## cesium sodium tungsten sulfide CsNaWS4 (P2_1/m, No. 11)
r2SCAN+rVV10 results
mh* (∥ b): 0.68 m0
m*h,a: 3.1 m0
effective mass of holes along c*: 39 m0

## yttrium palladium telluride Y2PdTe3 (Pnma, No. 62)
r2SCAN+rVV10 results
mh* (∥ b): 0.27 m0
m*h,a: 0.56 m0
m*h,∥c: 6.7 m0